Simulation summary

## orthorhombic GaZr<sub>5</sub> [Cmmm]
DFT (r2SCAN) results
density of states at the Fermi level: 1.10 per eV per atom

## monoclinic Ga<sub>2</sub>PdSc<sub>2</sub> [C2/m]
DFT (r2SCAN) results
density of states at the Fermi level: 0.53 per eV per atom

## orthorhombic Rh<sub>4</sub>Sn<sub>3</sub>Sr<sub>2</sub> [Cmce]
DFT (r2SCAN) results
density of states at the Fermi level: 0.41 per eV per atom

## orthorhombic GaIr<sub>2</sub>La<sub>2</sub> [Immm]
DFT (r2SCAN) results
density of states at the Fermi level: 0.65 per eV per atom

## monoclinic PdPt<sub>5</sub>Te<sub>12</sub> [C2/m]
r2SCAN+rVV10 results
density of states at the Fermi level: 0.37 per eV per atom

## orthorhombic Co<sub>2</sub>Sc<sub>6</sub>Si [Immm]
DFT (r2SCAN) results
density of states at the Fermi level: 0.45 per eV per atom

## monoclinic Ga<sub>4</sub>La<sub>3</sub>Ni<sub>2</sub> [C2/m]
DFT (r2SCAN) results
density of states at the Fermi level: 0.67 per eV per atom

## orthorhombic Co<sub>4</sub>Ga<sub>9</sub>Zr<sub>11</sub> [Cmmm]
DFT (r2SCAN) results
density of states at the Fermi level: 0.42 per eV per atom

## Ti3Cu4Ga2 [C2/m]
DFT (r2SCAN) results
density of states at the Fermi level: 0.50 per eV per atom

## orthorhombic AgSc<sub>2</sub>Zn<sub>3</sub> [Pmm2]
DFT (r2SCAN) results
density of states at the Fermi level: 0.58 per eV per atom

## tetragonal AgGa<sub>2</sub>Y<sub>2</sub> [P4/mbm]
DFT (r2SCAN) results
density of states at the Fermi level: 0.66 per eV per atom

## monoclinic Ag<sub>6</sub>CaSc [C2/m]
DFT (r2SCAN) results
density of states at the Fermi level: 0.47 per eV per atom